PaCu2Ge2 (C2/m)
functional: r²SCAN
magnetization M: 0.00 Bohr magnetons per atom

monoclinic LiAlSiO<sub>4</sub> (Pc)
functional: r²SCAN
magnetization M: 0.00 Bohr magnetons per atom

NaCaAu2Sb2 (P3m1)
functional: r²SCAN+rVV10
magnetization M: 0.00 Bohr magnetons per atom

monoclinic Ca<sub>2</sub>BCN (Cm)
functional: r²SCAN+rVV10
magnetization M: 0.00 Bohr magnetons per atom